Simulation summary

Within PBEsol on rescaled r²SCAN geometries, cleavage through a sheet of Rh on Cu sites in the (100) plane of Cu (Fm-3m) (3.92 Rh per nm² or 1 per 4 primitive cells of the plane, neutral cell, cut between atomic planes 1.79 Å apart) (remark: the same calculation in r2SCAN missed its lab check) is found to have a change in relaxed cleavage energy per rhodium atom (energy of segregation from the crystal to the cleaved surface, negative means embrittlement) of 0.42 eV and a relative change in relaxed work of separation with respect to the pure crystal of 7.3 %.
An ordered monolayer of the alkene C10H20 (Ge-H* + R-CH=CH2 → Ge-CH2CH2R*, R = octyl) on Ge(111):H (1 H per topmost Ge) (surface density 4.81 molecules per nm², 2 in each cell) was studied in r²SCAN+rVV10 on rev-vdW-DF2 geometries (remark: this kind of calculation missed its lab check; such changes were mostly too negative), where its vacuum level shift ΔE<sub>vac</sub> on coating, excluding band bending equals -0.87 eV.
tantalum(III) nitride (P-62m, No. 189) (ε phase, (11-20)[0001] shear, other stress components relaxed) was studied in DFT-PBEsol, where its true shear stress at a shear strain of 1.4% equals 2.84 GPa, its true shear stress at a shear strain of 3.5% equals 7.07 GPa, its true shear stress at a shear strain of 7% equals 13.8 GPa, its true shear stress at a shear strain of 10.5% equals 19.7 GPa, its true shear stress at a shear strain of 14% equals 24.5 GPa and its true shear stress at a shear strain of 17.5% equals 26.7 GPa.
A surface Al atom (bonded to 9 Al, and to Ge of the adsorbate; 0.2 Å above the adsorbate-free surface's top heavy atom) beside the adsorbed product of the step GeH4 → GeH3* + H* on clean Al(111) surface (adsorption density 0.91 nm⁻²) was studied in RPBE ΔSCF on r²SCAN+rVV10 geometries (remark: its lab check passed, but had no case like this; the product may have lower forms), where its Al 2p3/2 core-level binding energy relative to E<sub>F</sub> (calibrated against one experimental peak) equals 72.76 eV and its aluminum 2p3/2 core-electron binding energy shift (ΔCEBE) from the same level in the substrate equals 0.12 eV.
Within PBEsol at r²SCAN's lattice, a pair made of an interstitial H atom and a vanadium dopant on a Si site in 4H-carborundum (P6<sub>3</sub>mc, No. 186) (4H, q = -1, approximately C_3v) is found to have a d(H–V) at the defect of 1.680 Å.
Within ωB97M-V/C-PCM//B3LYP-D4, the aqueous reaction Si(OH)<sub>3</sub>-NHSiF<sub>3</sub> + OH⁻ (Si–N scission, SiN_x cluster model) (3 added explicit waters, c(etchant) = 1 mol/L, along the associative path) (remark: this method missed its lab check; no saddle was found, so a constrained structure stands in for it) is found to have a Gibbs energy of the Si–N cleavage transition state (TS2) at 25 °C measured from the reactants at infinite separation of 32.2 kJ/mol.
Within LAK on r²SCAN geometries, an In atom (bonded to 6 O; 3.45 Å from the defect) at an O vacancy holding one H (charge +1; as H on metal; the missing O was bonded to 2 In and 1 Ga; nearest metals Ga at 1.9 Å, In at 2.1 Å, In at 2.7 Å, In at 3.3 Å and In at 3.5 Å) in amorphous indium gallium oxide with an atomic In:Ga ratio of 2:1 (remark: such values missed their lab check, which had only other elements; a learned potential made the glass) is found to have a quadrupole coupling constant C_Q of ¹¹⁵In of -216 MHz.
the homogeneous gas-phase silylation step RuCl4 + Si2Cl6 → Ru(SiCl3)Cl3 + SiCl4 was studied in PBE0-D3(BJ) on a saddle from the learned potential OrbMol-v2 (remark: not checked against measurements; DFT didn't confirm this saddle; a ground state's spin is unsure), where its electronic energy change from the separated reactants to the transition structure on the singlet potential energy surface equals 86.1 kJ/mol.
Within HSE06-D3(BJ)//r²SCAN+rVV10, the reaction CH3* + H* → CH4(g) (recombinative desorption) at an adatom and the nearest rest atom (Ge-CH3 and Sn-H) on otherwise clean Ge(111)-2×2 with adatoms (1.66 nm² cell) (remark: not checked against measurements) is found to have a reaction energy including product desorption of -0.07 eV, a ΔE(ads. products), pre-desorption reaction energy of -0.18 eV and a desorption energy of the gas-phase product of 0.11 eV.
the Si–N bond-breaking reaction between H<sub>3</sub>PO<sub>4</sub> and Si(NH<sub>2</sub>)<sub>3</sub>-NH<sub>2</sub> (silicon nitride in the cluster approximation) under aqueous conditions (2 added explicit waters, c(etchant) = 1 mol/L, along the associative path) was studied in ωB97M-V/SMD//B3LYP-D4 (remark: this method missed its lab check; ωB97M-V's Si-N barriers are far below those from measured etch rates), where its in vacuo electronic energy contribution to the free energy of activation at 25 °C equals 18.6 kJ/mol, its implicit-solvent correction to the activation free energy at 25 °C equals 45.7 kJ/mol, its contribution of the zero-point energy change to the free energy of activation at 25 °C equals -14.2 kJ/mol, its thermal enthalpy contribution to the Gibbs free energy of activation at 25 °C equals 4.2 kJ/mol and its −TΔS‡ at 25 °C equals -9.7 kJ/mol.
Ga diffusing interstitially in tantalum disilicide (P6<sub>2</sub>22, No. 180) was studied in RPBE on r²SCAN geometries (remark: not checked against measurements), where its migration energy along [001] equals 0.61 eV, its E<sub>m</sub> (3D) equals 0.66 eV, its transition-state solution energy of Ga, highest saddle, vs. elemental bulk Ga equals 4.96 eV, its true interstitial energy above the ground-state configuration on a host lattice site equals 0.22 eV and its diffusion barrier between interstitial sites, excluding paths that rest on a host atom's site equals 1.40 eV.
Ga on Al's site next to interstitial Cu in alpha-Al2O3 (R-3c) (charge +3, spin 1, about C1 symmetry, nucleus: O with 4 Al at 1.91 to 2.12 Å and 1 Cu at 1.92 Å, 1.92 Å from the atom with the most spin, the lower in isotropic coupling's size of 2 such) was studied in DD-PBE0 on HSE06 geometries, where its ¹⁷O Fermi contact term equals -19.9 MHz, its uniaxial hyperfine constant b of the oxygen-17 nucleus (A∥ = a + 2b) equals -14.5 MHz, its C<sub>Q</sub>(¹⁷O) equals -3.37 MHz and its spin-up minus spin-down electron count in the atom's Voronoi cell equals 0.150 electrons.
Within r²SCAN with semicore states, an O atom (bonded to 3 In at 2.08 to 2.14 Å) in amorphous indium zinc oxide with an atomic In:Zn ratio of 5:1 (defect-free quenched configuration #4) (remark: such values missed their lab check; a learned potential made the glass) is found to have a ¹⁷O quadrupole coupling C_Q (eQV_zz/h) of 4.92 MHz.
gaseous Ga(SiH3)3 (name: tris(silyl)gallium) was studied in binary-encounter-Bethe (BEB) theory on G0W0 levels//ωB97X-D3(BJ) (remark: not checked against measurements), where its ⟨σ<sub>ion</sub> v⟩ for Maxwellian electrons at kT_e = 2 eV equals 6.9e-16 m³/s, its ⟨σ<sub>ion</sub> v⟩ for Maxwellian electrons at kT_e = 3 eV equals 5.2e-15 m³/s, its ⟨σ<sub>ion</sub> v⟩ for Maxwellian electrons at kT_e = 5 eV equals 3.2e-14 m³/s and its ⟨σ<sub>ion</sub> v⟩ for Maxwellian electrons at kT_e = 10 eV equals 1.5e-13 m³/s.
Within r²SCAN on r²SCAN+rVV10 geometries, a T-phase (P42/nmc) HfO<sub>2</sub> (101) film with 5 layers of metal ions and vacuum on both sides (indices for (a, b, c) = (3.6, 3.6, 5.2) Å, 3 HCl(ads) per 45 Å² on each side) (remark: not checked against measurements; the bare film is only metastable; it may have no barrier to the lower form; only metastable) is found to have an average adsorption energy E<sub>ads</sub> per HCl molecule, referenced to the clean slab (negative if favourable) of -1.240 eV.
Within PBEsol ΔSCF on r²SCAN geometries, a pair made of an interstitial H atom and a Na dopant on a Mg site in magnesium monoxide (charge 0, atom: Na with 1 H at 1.79 Å and 6 O at 2.09 to 2.35 Å, part of the defect) (remark: such values missed their lab check, which had only other elements) is found to have a Na 1s core-level binding energy shift relative to substitutional Na on the Mg site in charge state -1 of 0.88 eV.
Within ωB97M-V/SMD//B3LYP-D4 with no outer waters and a literature proton hydration energy, the reaction [Zr(C<sub>2</sub>H<sub>4</sub>NO<sub>2</sub>)<sub>2</sub>(OH)<sub>2</sub>(H<sub>2</sub>O)](aq) ⇌ [Zr(C<sub>2</sub>H<sub>4</sub>NO<sub>2</sub>)<sub>2</sub>(OH)<sub>3</sub>]⁻(aq) + H⁺(aq) (ligand, in any protonation state: glycinate) (remark: this method missed its lab check; the method's mean absolute error on like measurements is 4.1 log units) is found to have a pKa value at 25 °C of 4.6 and a standard molar Gibbs energy of reaction at 25 °C of 26.5 kJ/mol.
an Ni atom dissolved interstitially in amorphous GeSe (mean of per-cell minimum-energy sites) was studied in DD-PBE0 on r²SCAN geometries (remark: not checked against measurements; a learned potential made the glass; an electronic state is unsure; charge or spin leaves the guest in some cells; inside a band), where its transition level ε(+3/+2) measured from the VBM equals -0.10 eV.
Within RPBE on rescaled PBEsol geometries, the solute Co on the (111) surface of Ir (Fm-3m) (unreconstructed, with the B step (close-packed, with a triangular microfacet), on the vicinal (332) surface with terraces 12.5 Å wide, one Co per 8.1 Å of step, with Co in place of a top-layer Ir atom in the terrace's middle) is found to have a magnetic moment on the Co atom of 1.7 Bohr magnetons.
One CO molecule in amorphous GeSe2 (at one cell's bottleneck, centred 2.36 Å from the nearest atom of the undisturbed glass, closest contact O to Se 3.06 Å) was studied in r²SCAN on r²SCAN+rVV10 geometries (remark: not checked against measurements; a learned potential made the glass; one of the path's saddles is unconfirmed, so the barrier may be too low), where its permeation barrier (highest point on the lowest-barrier path through the glass, relative to the free gas) equals 0.74 eV and its migration barrier from the lowest-energy site to the highest saddle point on the most favorable path through the glass equals 0.83 eV.
Within HSE06 on r²SCAN geometries, an O atom (bonded to 1 In, 1 Ga and 1 Zn; 2.89 Å from the defect) at an O vacancy holding one H (charge +1; as H on metal; the missing O was bonded to 3 In and 1 Ga; nearest metals Ga at 1.9 Å, In at 2.2 Å, In at 2.3 Å, In at 2.7 Å and Zn at 3.0 Å) in amorphous phase of In-Ga-Zn-O with 3:1:2 cation stoichiometry (remark: such values missed their lab check; a learned potential made the glass) is found to have a ¹⁷O quadrupole coupling C_Q (eQV_zz/h) of 6.06 MHz.
Within PBEsol ΔSCF on r²SCAN+rVV10 geometries, a Si atom (in C3H9Si; bonded to 3 C, and to N of the surface) of the adsorbed product of the step SiMe3(NHSiMe3) → SiMe3* + NHSiMe3* on bare (100) face of TiN (adsorption density 0.86 nm⁻²) (remark: not checked against measurements; the program warned about the relaxation's electronic state; the product may have lower forms; the hole is probably overscreened in this small cell) is found to have a core-level Si 2p3/2 binding-energy shift (relative to Si bonded to N and 3 C in gaseous SiMe3(NHSiMe3), after adding the adsorbate-free surface's work function) of -1.45 eV.
Within rev-vdW-DF2, the reaction CH3OH* → CH2OH* + H* on Si/Ti-terminated C54-TiSi2(131) (axes a < b < c) (remark: not checked against measurements) is found to have a ΔE of reaction with adsorbates at infinite separation of 0.36 eV.
Within PBEsol ΔSCF on r²SCAN geometries, a vacancy of S next to a vacancy of S in zinc-blende ZnS (F-43m) (charge 0, atom: Zn with 3 S at 2.26 to 2.27 Å, 2.7 Å from the defect) (remark: such values missed their lab check, which had only other elements) is found to have a Zn 2p core-level shift relative to the perfect crystal of 0.48 eV.